compound  theory  remark  result
CaSi/Si (001) Schottky junction, with B segregation  DFT-r2SCAN  -  interface energy per unit area 0.70 J/m^2
La on GaAs(001)  DFT-r2SCAN  -  interface energy per unit area -4.19 J/m^2
film of P6/mmm NbB2 (10-11) on R-3c InF3 (10-14)  r²SCAN+rVV10 with HSE06 band edges  this method failed a lab check: a barrier's change between two metals on one substrate  Schottky barrier to the conduction band 0.85 eV; Schottky barrier to the valence band 5.59 eV
film of P4/mbm KAlF4 (001) on P4/mmm K2PdCl4 (001)  r²SCAN+rVV10 with HSE06 band edges  -  valence band offset Ev(KAlF4) − Ev(K2PdCl4) -3.04 eV; conduction band offset Ec(KAlF4) − Ec(K2PdCl4) 3.61 eV